Computed values

[r2SCAN] W2IrPt [P4/mmm]: phonon-limited basal-plane resistivity at 300 K = 16.60 μΩ·cm, phonon-limited electrical resistivity ρc at 300 K = 38.53 μΩ·cm, electron-phonon coupling strength λ = 1.024, electronic mean free path ℓ at 300 K = 7.261 nm